1. L12 Ni3Au: DFT (r2SCAN) lowest ω_opt(Γ) (< 0 if imaginary) 131.8 1/cm
2. trigonal MnPt2Ni9 in P-3m1: SevenNet-l3i5 (machine-learned potential) lowest ω_opt(Γ) (< 0 if imaginary) 76.52 1/cm
3. delafossite CuInO2, -2% [0001] uniaxial strain: DFT (r2SCAN) lowest ω_opt(Γ) (< 0 if imaginary) 119.6 1/cm
4. CuAlTe2 in P3m1, -3% biaxial strain in the (0001) plane, other dimensions held: PET-OMAD-S (machine-learned potential) lowest ω_opt(Γ) (< 0 if imaginary) 28.68 1/cm
5. monoclinic Cu2InGaO4 in P2/m, -2% [100] uniaxial strain: DFT (LDA) lowest ω_opt(Γ) (< 0 if imaginary) 44.32 1/cm
6. fluorite-type PtSn2, -1.6% (001) biaxial strain: DFT (PBE) lowest ω_opt(Γ) (< 0 if imaginary) 124.0 1/cm
7. InLiO in P4/mmm, +1.5% biaxial strain in the (110) plane: PET-OMAD-S (machine-learned potential) lowest ω_opt(Γ) (< 0 if imaginary) 137.5 1/cm
8. tetragonal Nb3RuCN2 in I4mm: DFT (PBEsol) lowest ω_opt(Γ) (< 0 if imaginary) -114.2 1/cm
9. Mg2Zn4S5Se in P3m1: PET-OMat-S (machine-learned potential) lowest ω_opt(Γ) (< 0 if imaginary) 36.14 1/cm
10. orthorhombic Ga2AlAs3 in Imm2: DFT (PBEsol) lowest ω_opt(Γ) (< 0 if imaginary) 73.90 1/cm
11. PbGeP2 in P3m1: PET-OMAD-S+D3(BJ) (machine-learned potential) lowest ω_opt(Γ) (< 0 if imaginary) 30.50 1/cm
12. monoclinic AlB5P6 in Cm: SevenNet-l3i5 (machine-learned potential) lowest ω_opt(Γ) (< 0 if imaginary) 177.4 1/cm
13. triclinic HfTiSi2N4O2 in P1: SevenNet-l3i5+D3(BJ) (machine-learned potential) lowest ω_opt(Γ) (< 0 if imaginary) 123.7 1/cm
14. rhombohedral InAlBi2 in R-3m: DFT (PBEsol) lowest ω_opt(Γ) (< 0 if imaginary) 55.19 1/cm
15. hexagonal InNbC2 in P6_3mc: PET-OMAD-S (machine-learned potential) lowest ω_opt(Γ) (< 0 if imaginary) 56.00 1/cm
16. KYS2 in R-3m: DFT (r2SCAN) lowest ω_opt(Γ) (< 0 if imaginary) 107.2 1/cm, orientationally averaged electronic relative permittivity εr,∞ 4.421, static refractive index n(0) averaged over directions 2.103, ne − no -0.244
17. HgZrN2 in R-3m: MACE-MPA-0 (machine-learned potential) lowest ω_opt(Γ) (< 0 if imaginary) -57.92 1/cm
18. half-Heusler MgNiBi in F-43m, P = 1 GPa: DFT (r2SCAN) lowest ω_opt(Γ) (< 0 if imaginary) 158.8 1/cm
19. trigonal Sn2GeSi in P3m1, +1.5% (0001) biaxial strain: PET-OMAD-S (machine-learned potential) lowest ω_opt(Γ) (< 0 if imaginary) 42.72 1/cm
20. tetragonal MnFe4Pd2Ni3 in P4mm: PET-OMat-S (machine-learned potential) lowest ω_opt(Γ) (< 0 if imaginary) 59.45 1/cm
21. ZrGeO4 in Pmc21: rigid-ion Morse (force field) (remark: doubtful: it relaxed to a cell whose proportions differ from the given one's by over 8%) lowest ω_opt(Γ) (< 0 if imaginary) 104.1 1/cm
22. monoclinic PCl5 in P2_1/c: PBE+D3(BJ) lowest ω_opt(Γ) (< 0 if imaginary) 11.01 1/cm, orientationally averaged electronic relative permittivity εr,∞ 2.699, static refractive index n(0) averaged over directions 1.643 [experiment: PCl5 (tetragonal, P4/n): refractive index = 1.708 (single crystal, at 589 nm, along c)]
23. trigonal TiS2 in P-3m1, +3% (0001) biaxial strain, out-of-plane dimension fixed: DFT (LDA) lowest ω_opt(Γ) (< 0 if imaginary) 154.4 1/cm
24. cubic Mg3As2 in Pn-3m, +0.8% (001) biaxial strain: DFT (PBEsol) lowest ω_opt(Γ) (< 0 if imaginary) -47.90 1/cm